When an arsenic-on-germanium substitution (site 4 of 7) in ordered Ge0.7Si0.3 in Cm (substitution level 1/21) is calculated with PBE, the calculated E_LUMO − E_HOMO is 0.000 eV. When a neutral vacancy on the indium sublattice (10-fold site) in InTe in I4/mcm (calculated in a cell of 32 atoms) is calculated with PBE, the calculated E_LUMO − E_HOMO is 0.000 eV. We ran GFN1-xTB (tight binding) on a neutral vacancy on the sulfur sublattice (site 2 of 3) in ordered WS1.5Se0.5 in Pmn21 (calculated in a cell of 24 atoms) and found that its calculated E_LUMO − E_HOMO is 0.197 eV. When ordered SnSe0.5Te0.5 in R-3m is calculated with HSE06 (remark: doubtful: the k-points may have missed a band edge, or a crossing of bands), the calculated E_LUMO − E_HOMO is 0.175 eV. When a phosphorus-on-oxygen substitution (site 3 of 8) in ordered Cd0.25Zn0.75O in P3m1 (substitution level 1/24) is calculated with PBE+D3, the calculated E_LUMO − E_HOMO is 0.000 eV. We ran r2SCANh+D4 on a silver-on-cadmium substitution (3-fold site) in Cd4KP3 in R-3m (biaxial ε_∥ = -3% on (0001), 25% Ag) and found that its calculated E_LUMO − E_HOMO is 0.000 eV. When a chlorine-on-selenium substitution in ordered PbSe0.25S0.75 in Pm-3m (substitution level 1/4) is calculated with LDA, the calculated E_LUMO − E_HOMO is 0.000 eV. We ran PBEsol on a neutral vacancy on the oxygen sublattice (site 3 of 4) in WHfO4 in P21 (calculated in a cell of 24 atoms) and found that its calculated E_LUMO − E_HOMO is 0.081 eV.